Calculated properties

compound & space group & theory & remark & net spin moment [μB per atom] \\
\hline
Pt₂Sb₃Te & P3̄m1 & r2SCAN+rVV10 & - & 0.00 \\
α-BiBO & C2 & r²SCAN & - & 0.00 \\
Hf₃Ni₃Sb₄ & I4̄3d & r2SCAN+rVV10 & - & 0.00 \\
Sc₅N₄ & R3̄m & r²SCAN & - & 0.00 \\
Be₂PH & Pm & HSE06 & - & 0.00 \\
NiGa₁₅Si₈Te₈ & C2 & r2SCANh & - & 0.01 \\
Co7Pt & Fm-3m & r²SCAN & - & 1.73 \\
AuScS2 & R-3m & r2SCAN+rVV10 & - & 0.00 \\
HoY₃ & P6₃/mmc & r²SCAN & 4f moments left out & 0.67 \\
ZnBeTe₂ & Pna2₁ & r2SCAN+rVV10 & - & 0.00 \\
Sr₇CuZr₈(BO₃)₁₆ & P1 & PBEsol & the magnetic order is undecided & 0.01 \\
Ba₄Cu & Cmce & r2SCAN+rVV10 & - & 0.11 \\